DFT results

Calculations on Sr3Mn2NbO9 (P-3m1, trigonal) with r²SCAN+U yield a largest spin moment within a sphere of 2.98 μB.
With DFT-r2SCAN, we obtain for Ti3Co2Ga4 (C2/m, monoclinic) a largest spin moment within a sphere of 1.05 μB.